Calculated properties

Within PBEsol ΔSCF on r²SCAN+rVV10 geometries, a surface O atom (bonded to 2 Hf, and to Ir of the adsorbate; 0.7 Å below the adsorbate-free surface's top heavy atom) beside the adsorbed product of the step O-H* + Ir(acac)3 → O-Ir(acac)2* + Hacac on hydroxyl-covered monoclinic HfO$_{2}$($\bar{1}$11) with OH densities of 2.3 nm⁻² (terminal) and 2.3 nm⁻² (bridging) (coverage 0.76 per nm²) (remark: its lab check passed, but had no case like this; the product may have lower forms) is found to have an O 1s binding energy (referenced to the vacuum level of the adsorbate-free surface, calibrated to one measured line) of 535.09 eV and an O 1s binding energy shift relative to the substrate peak of -0.26 eV.